Calculated properties

Task: estimate the DFT (PBEsol) result for BaPdNiGa in R3m (remark: doubtful).
Answer: bare c-axis plasma frequency ω_p,c 2.267 eV

Task: estimate the HSE06 hybrid DFT result for KSnH in P2₁/m.
Answer: heat of formation -0.2 eV per atom

Q: What does r2SCAN meta-GGA give for VNiSb in F-43m (at 2.5 GPa) (remark: doubtful: the result may have an error that comes from the set-up or the analysis)?
A: The softest optical mode frequency at q = 0 (negative if unstable) is -148.5 cm⁻¹.

Task: estimate the r2SCAN+rVV10 result for Sr2AlO3H in I4mm.
Answer: cell volume per atom 13 Å³/atom

Q: What does r2SCAN meta-GGA give for BaPt3 in R-3m (-4.5% uniaxial strain along [11-20], other dimensions held)?
A: The N(E) within ~0.2 eV of E_F is 0.545 states/eV per atom, the mean Fermi speed is 5.611 10⁵ m/s, the strain energy is 41.69 meV/atom and the uniaxial tensile stress (negative in compression) is -12.32 GPa.

Q: What does TM give for ZrTaHf₂ in Fm3̄m?
A: The cell volume per atom is 21 Å³/atom.

Q: What does r2SCAN-L give for MgCdAs₄ in F222?
A: The cell volume per atom is 25 Å³/atom.

Task: estimate the optB88-vdW result for LaNi₃Cu₂ in P6/mmm.
Answer: N(E) within ~0.2 eV of E_F 0.575 states/eV per atom

Task: estimate the HISS result for MnFeB₂ in Amm2 ((001) in-plane biaxial strain of +4.5%).
Answer: N(E) within ~0.2 eV of E_F 0.242 states/eV per atom, spin polarisation in the vicinity of the Fermi level 3.96 % and maximum local spin moment 3.611 μB

Task: estimate the r2SCAN+SOC result for W₅MoSi₂ in P4̄m2.
Answer: heat of formation -0.1 eV per atom

Task: estimate the HSE06 hybrid DFT result for D022 TaAl3 in I4/mmm (-1% biaxial strain in the (100) plane).
Answer: calculated band gap 0.0 eV
As measured, unstrained TaAl3 (I4/mmm) has a band gap of 0 eV (metallic, no gap).

Q: What does SevenNet-l3i5 (machine-learned potential) give for trinickel boride in R3̄c (with the lattice vectors of Ni₃C) (remark: without LO-TO splitting)?
A: The highest-frequency Γ mode without LO–TO splitting is 727 cm⁻¹.

Task: estimate the DFT-LDA result for Ni₂PdS₄ in Cmmm.
Answer: N(E) within ~0.2 eV of E_F 0.559 states/eV per atom

Task: estimate the rVV10 result for TiSn3S6Te2 in P3m1.
Answer: bulk modulus B 35 GPa

Task: estimate the HSE06 hybrid DFT result for Ba2GeSe4 in P21/m.
Answer: calculated band gap 2.4 eV

Task: estimate the rSCAN result for LaCuZnGe₂ in I4̄m2 (remark: doubtful: it includes the strain energy of another functional's geometry).
Answer: heat of formation -0.6 eV per atom

Q: What does DFT (PBEsol) give for SrHg₂Mg₂ in I4/mmm (remark: without LO-TO splitting)?
A: The highest-frequency Γ mode without LO–TO splitting is 240 cm⁻¹.

Q: What does DFT (PBEsol) give for LaTeF in R-3m?
A: The softest optical mode frequency at q = 0 (negative if unstable) is 14.14 cm⁻¹, the Tr(κ_L)/3 at 300 K is 1.920 W m⁻¹ K⁻¹, the 300 K lattice thermal conductivity (LTC) transverse to the c axis is 2.021 W m⁻¹ K⁻¹, the c-axis lattice thermal conductivity at 300 K is 1.716 W m⁻¹ K⁻¹ and the mean κ_lat of the monoisotopic crystal at T = 300 K is 1.926 W m⁻¹ K⁻¹.

Task: estimate the DFT (PBEsol) result for In₄AlN₂As₃ in R3m.
Answer: softest optical mode frequency at q = 0 (negative if unstable) 27.84 cm⁻¹

Q: What does MS-PBEl give for W8Al3C in P422?
A: The cell volume per atom is 14 Å³/atom.

Q: What does GW (G0W0 from r2SCAN) give for In3GaP3As in Amm2 (+2% biaxial strain in the (001) plane)?
A: The calculated direct gap E_g,dir is 1.028 eV.

Q: What does AM05 give for CuIn₄Sb₄S in R3m?
A: The calculated band gap is 0.0 eV.

Task: estimate the DFT (PBEsol) result for hexagonal potassium antimonide (remark: doubtful).
Answer: harmonic average of the effective mass of holes over crystal directions 1.261 m_e

Task: estimate the HISS result for HfZr₂Se₃S₃ in P1.
Answer: calculated band gap 1.7 eV